First-principles data

Mg2CuSi in Amm2 was studied in r2SCAN, where its electrons per atom (filled shells, Cu 3d) equals 9.8, its band centre from the Fermi level (filled shells, Cu 3d) equals -3.56 eV, its electrons per atom (filled shells, Si 3p) equals 3.9 and its band centre from the Fermi level (filled shells, Si 3p) equals -3.20 eV.
C12H12NaO12Y in C2221 was studied in r²SCAN + SOC, where its valence spin splitting equals 0.00 meV and its conduction spin splitting equals 0.00 meV.
MnRhIr6 in No. 123 was studied in r2SCAN, where its nearest neighbours (Ir–Ir) equals 2.70 Å, its nearest neighbours (Mn–Ir) equals 2.70 Å and its nearest neighbours (Rh–Ir) equals 2.71 Å.
CePaO4 in R-3m was studied in r2SCAN, where its net magnetic moment equals 0.0 μB/atom.